Cu self-diffusion along the coincidence interface of Cu(111) with N-terminated TiN(111), commensurate 4:3 interface supercell, rotated 30°, TiN strained -2.4%/-2.4% by RPBE (remark: the same calculation in r2SCAN missed its lab check; an idealized interface; may depend on the cell's width) => Cu self-interstitial formation energy 2.27 eV